product complex of the gas-phase protolysis RhF₆ + (CH₃)₂NNH₂ → Rh(CH₃N(CH₃)NH)F₅ + HF, quartet PES / ωB97X-D3(BJ) / Rh-F distance (bond that the reaction breaks) 3.66 Å / Rh-F Mayer bond order (bond that the reaction breaks) 0.00 / H-N distance (bond that the reaction breaks) 2.75 Å / H-N Mayer bond order (bond that the reaction breaks) 0.00 / Rh-N distance (bond that the reaction forms) 2.07 Å / Rh-N Mayer bond order (bond that the reaction forms) 0.74
amorphous Al₂O₃ surface with 7.2 OH groups per nm², band of the Al-O stretch of OH bonded to Al (mixed with the motion of the slab's own bonds; the higher in wavenumber of 2 such; one mode per cell) at the reacting site before the step O-H* + HfCl4 → O-HfCl3* + HCl, simulation cell of 1.1 nm² / rev-vdW-DF2 (remark: such values missed their lab check in r2SCAN+rVV10; one small patch, and a learned potential made the glass; other bonds also changed, which the equation doesn't show) / harmonic wavenumber 808 cm-1
splitting of Ni(C₂H₄)Cl* into NiCl* and C₂H₄* on the NiAl(100) surface with aluminum as the outermost layer / rev-vdW-DF2 (remark: this method puts whole depositions too far uphill) / reaction energy (each species adsorbed separately) -0.24 eV
hydrolytic cleavage of the silicon–germanium bond of the SiGe model compound SiF₃-Ge(SiH₃)₃ by H2O in an aqueous medium, in neat water with 3 additional explicit waters, associative route / LC-ωPBE-D3(BJ)/SMD//B3LYP-D4 (remark: this method missed its lab check) / Gibbs energy of the reactant complex relative to the separated reactants (25 °C) 22.0 kJ/mol / Gibbs energy of the first transition state relative to the separated reactants (Si-O forms and H transfer, 25 °C) 55.5 kJ/mol / Gibbs energy of the first intermediate relative to the separated reactants (adduct, 25 °C) 4.6 kJ/mol / Gibbs energy of the second transition state relative to the separated reactants (Si-Ge breaks, 25 °C) 71.3 kJ/mol / Gibbs energy of the second intermediate relative to the separated reactants (with the bond broken and a new group on the center, 25 °C) 57.0 kJ/mol / Gibbs energy of the product complex relative to the separated reactants (25 °C) -59.9 kJ/mol
bare Al(111), band of the C-C stretch of CH2 bonded to C and Ru (mixed with the C-C stretch of CH3 bonded to C; one mode per cell) at the reacting site after the step Ru(dmbd)(CO)3 → Ru(dmbd)(CO)2* + CO* (dmbd = 2,3-dimethylbutadiene), 1.1 nm² cell / r2SCAN+rVV10 (remark: such values missed their lab check in r2SCAN+rVV10; the product may have lower forms) / harmonic wavenumber 1290 cm-1
gaseous Mo(NCMe)2, name: bis(acetonitrile)molybdenum / B2GP-PLYP-D3(BJ)//ωB97X-D3(BJ) (remark: the singlet is spin-contaminated, so the true gap is probably about twice this) / electronic energy of the singlet relative to the triplet 0.26 eV
AlN(0001) with 75% F coverage relative to the top-layer Al sites, surface Al atom (bonded to F and 3 N; 1.7 Å below the adsorbate-free surface's top heavy atom; one of 3 alike) beside intact adsorbed acetylacetone (enol), θ = 1.00 nm⁻² / r2SCAN ΔSCF on r2SCAN+rVV10 geometries (remark: its lab check passed, but had no case like this; the slab has an unscreened polarization field; the slab's own field lowers the top's lines by roughly 0.55 eV against the substrate's; its calibration, in a metal, may not carry over; a bond of the surface opens) / core-level Al 2p3/2 binding energy (from the vacuum level of the adsorbate-free surface, calibrated to one measured line) 79.65 eV
gaseous RhMe(CO)3, name: tricarbonyl(methyl)rhodium / G0W0@ωB97X-D3(BJ)//ωB97X-D3(BJ) (remark: not checked against measurements) / binding energy of occupied level 1 (counted from the highest, with levels of like energy grouped) 8.3 eV / binding energy of occupied level 2 (counted from the highest, with levels of like energy grouped) 9.1 eV / binding energy of occupied level 3 (counted from the highest, with levels of like energy grouped) 9.6 eV / binding energy of occupied level 4 (counted from the highest, with levels of like energy grouped) 9.8 eV / binding energy of occupied level 5 (counted from the highest, with levels of like energy grouped) 10.2 eV / binding energy of occupied level 6 (counted from the highest, with levels of like energy grouped) 13.2 eV